Compound; Symmetry; Functional; Remark; Energy of formation [eV per atom]
Sr3La; Pm-3m; r2SCAN; doubtful: it includes the strain energy of another functional's geometry; 0.21
Al1 As1 C1 W1; P3m1, No. 156; r2SCAN; -; 0.27
YAlN2; P3m1; LDA; -; -1.53
Be1 Cd1 S1 Se1; P3m1, No. 156; PBEsol; -; -0.67